Sc₅SnTe₅ in #12, (100) surface, 12.2 Å thin film; HSE (remark: doubtful: it includes the strain energy of another functional's geometry); surface formation energy 1.0 J m⁻²
Y2Pd3CuGa4 in P-4m2, neutral Pd vacancy (5-fold site), 30-atom cell; HSE; near-Fermi-level density of states (DOS, window half-width ≈ 0.4 eV) 0.462 states/eV per atom
NaGaO₂ in #122, (110) surface, 3.7 Å thin film; DFT-LDA; ionization potential 5.7 eV
Ga3Al5Sb8 in R3m, neutral Ga vacancy (site 3 of 3), 48-atom cell; GAM; theoretical gap between the highest occupied and lowest unoccupied levels 0.000 eV
ordered Sr₀.₅Ca₁.₅GeO₄ in #38; r²SCAN; volume 12 A^3/atom
Mg₂Y₃Au₃In in #8, Hg on the Au site (HgAu) (next to 2 In, 4 Mg and 3 Y), 1 in every 9 substituted; HSEsol; near-Fermi-level density of states (DOS, window half-width ≈ 0.4 eV) 0.508 states/eV per atom
MgHg₂S₃ in #36, (100) surface, 12.3 Å thin film; HSE12; theoretical direct band gap 2.687 eV
Ge₂As₂Te₅ in #164, Cd on the Ge site (CdGe), 12.5% Cd doping; r2SCAN+rVV10; lattice parameter a 4.117 Å; c lattice constant 16.79 Å; ⟨d_NN⟩ (dopant site, 6-fold coordination) 2.977 Å; volumetric strain based on volume per atom -0.376 %
Ir₄Al in #87, (110) surface, 8.5 Å thin film; optPBE-vdW; theoretical band gap 0.0 eV
Heusler ZrNi₂Ga, (110) surface, 8.5 Å thin film; LDA (VWN) (remark: doubtful: it includes the strain energy of another functional's geometry); surface formation energy 1.9 J m⁻²
SrGeV₂O₈ in #147, neutral Ge antisite on the vanadium site (Ge_V), supercell of 36 atoms; LDA+U; cell spin magnetic moment 1 μ_B; largest on-site spin moment 0.436 μ_B
Cs₂NaVO₄ in #11; HSE; theoretical band gap 5.7 eV